DFT results

Calculations on orthorhombic ZnCr3 (#65) with HSE06 hybrid DFT yield a calculated band-gap energy of 0.0 eV.

Calculations on MgPdAu6 (I4/mmm) (-2.4% biaxial strain in the (001) plane) with DFT (PBEsol) yield an average volume per atom of 16 Å3/atom.

Calculations on Mg4Rh2IrAu (R-3m) with SevenNet-0 (machine-learned potential) yield a modulus of rigidity (Hill average) of 26.88 GPa, a Young's modulus (Voigt–Reuss–Hill average) of 74.77 GPa, an elastic stiffness c11 of 173.1 GPa, an elastic stiffness c12 of 93.05 GPa, an elastic stiffness c13 of 75.66 GPa and an elastic stiffness c33 of 191.8 GPa.

Calculations on LaInS2 (R-3m) (at 1 GPa) with DFT (PBEsol) yield a conduction-band effective mass of 1.07 m_e.

Calculations on NbCo4Al3 (I4/mmm) (+2% biaxial strain in the (001) plane) with r2SCAN meta-GGA yield an ε_⊥ (normal to the (001) plane) of -1.546 %.

Calculations on SrMgO4 (C2) (+1.5% biaxial strain in the (100) plane, other dimensions held) with WC yield a direction-averaged hole mass m_h (harmonic mean) of 1.892 m_e.

Calculations on cubic Fe2ReSi (#225) with r2SCAN meta-GGA yield an average volume per atom of 12 Å3/atom.

With HSE06 hybrid DFT, we obtain for monoclinic CdInLaTeSe2 (#6) (on the lattice of LaInZnTeSe2) a calculated band-gap energy of 1.7 eV.